Simulation summary

Q: What does transition-state theory on ωB97M-V//r²SCAN+rVV10 give for the reaction [C4H10O3Si]H* + Hf(NMe2)4 → [C4H10O3Si]Hf(NMe2)3* + HNMe2 (Hf(NMe2)4 = tetrakis(dimethylamido)hafnium) at a full inhibitor layer of butyltrihydroxysilane (bound by Si(nBu)(OH)3 + NH2* → SiC4H11O3* + NH3; 3.4 per nm²) on a-Si3N4 with 4.3 NH2/nm² and 4.3 NH/nm² (1.16 nm² surface unit cell, gas-phase pressure of 10 Pa) (remark: not checked against measurements; its edge-sharing tetrahedra may be unusually reactive; one patch of a glass that a learned potential made; the slab has a lower form; with estimated vibrations)?
A: The log10 of the net rate per site in s⁻¹, ignoring competing reactions (150 °C) is -2.7, the log10 of the net rate per site in s⁻¹, ignoring competing reactions (250 °C) is -3.5 and the log10 of the net rate per site in s⁻¹, ignoring competing reactions (350 °C) is -4.0.

Task: estimate the transition-state theory on rev-vdW-DF2//r²SCAN+rVV10 result for the reaction O-H* + MoCl5 → O-MoCl4* + HCl at a full inhibitor layer of butyl(dimethylamino)dimethylsilane (bound by SiMe2(nBu)(NMe2) + H* → SiC6H15* + C2H7N; 2.1 per nm²), less one molecule per cell, on amorphous SiO2 with 4.1 OH per nm² (1.45 nm² cell, gas at 10 Pa) (remark: not checked against measurements; one patch of a glass that a learned potential made; the slab has a lower form; with estimated vibrations).
Answer: log10 of the net rate per site in s⁻¹, ignoring competing reactions (250 °C) -1.8, log10 of the net rate per site in s⁻¹, ignoring competing reactions (400 °C) -1.6 and log10 of the net rate per site in s⁻¹, ignoring competing reactions (550 °C) -1.5